Simulation summary

PET-OMat-S+D3(BJ) (machine-learned potential) predicts that rhombohedral Ca6CoMn2NiO12 (space group R32) (remark: not the ground state) has a shear modulus (Hill average) of 74.29 GPa, a Young's modulus (Hill average) of 186.7 GPa, a highest zone-centre vibration of the computed cell of 646.7 cm⁻¹, a Poisson's ratio (Hill average) of 0.256, a longitudinal speed of sound in a polycrystal of 7.251 km/s and a transverse speed of sound in a polycrystal of 4.151 km/s.

PET-OMat-S (machine-learned potential) predicts that cubic Mn2SbTi (space group Fm-3m) has a shear modulus (Hill average) of 87.22 GPa, a Young's modulus (Hill average) of 224.8 GPa, an elastic constant C11 of 262.5 GPa, an elastic constant C12 of 135.2 GPa, an elastic constant C44 of 107.7 GPa and a Poisson's ratio (Hill average) of 0.289.

DFT (PBEsol) gives In3PAs2 (space group I-4m2) a shear modulus (Hill average) of 28.34 GPa, a Young's modulus (Hill average) of 73.47 GPa, an elastic constant C11 of 104.0 GPa, an elastic constant C12 of 28.74 GPa, an elastic constant C13 of 47.66 GPa and an elastic constant C33 of 84.27 GPa.

PET-OMat-S (machine-learned potential) predicts that Mo2RuNi (space group I4/mmm) has a shear modulus (Hill average) of 113.9 GPa, a Young's modulus (Hill average) of 297.4 GPa, an elastic constant C11 of 331.4 GPa, an elastic constant C12 of 235.9 GPa, an elastic constant C13 of 190.8 GPa and an elastic constant C33 of 391.7 GPa.